Calculated properties

| Compound | Symmetry | System | Functional | VBM depth below vacuum [eV] |
|---|---|---|---|---|
| K2NiF4-type ZrBa₂O₄ | - | (100) surface plane, 10.4 Å film | WC | 3.34 |
| MgY₂Te₄ (magnesium yttrium telluride) | C2/m | (010) surface plane, 10.6 Å film | PBEsol | 5.10 |
| Al₂GeSe | I-42d | (110) surface plane, 10.1 Å film | HSE06 | 5.39 |
| La₃NOS₂ | C2/m | (110) surface plane, 7.8 Å film | HISS+SOC | 4.67 |